First-principles data

## GeS2 (I-42d)
AM05 results
lowest Γ-point phonon frequency excluding acoustic modes (imaginary reported as negative): 86.93 cm^-1